crystal  system  theory  remark  initial-state Hf 4f binding-energy shift caused by the defect (one atom 1.8 Å from the defect's centre) [eV]  initial-state Hf 4f binding-energy shift caused by the defect (one atom 1.9 Å from the defect's centre) [eV]  initial-state Hf 4f binding-energy shift caused by the defect (one atom 2.0 Å from the defect's centre) [eV]  initial-state O 1s binding-energy shift caused by the defect (one atom 2.4 Å from the defect's centre) [eV]  initial-state O 1s binding-energy shift caused by the defect (one atom 2.5 Å from the defect's centre) [eV]  initial-state O 1s binding-energy shift caused by the defect (mean over 2 atoms 2.7 Å from the defect's centre) [eV]
monoclinic HfO2(001)/amorphous SiO2 stack  O vacancy (charge -2; 5.9 Å into the monoclinic HfO2 from the interface; nearest its centre are Hf at 1.8 Å, Hf at 1.9 Å and Hf at 2.0 Å) in a stack  PBEsol on HSE06 geometries  atoms' shifts narrowly missed their lab check; one small model of the interface  -0.89  -0.35  -1.04  -0.20  -0.19  -0.30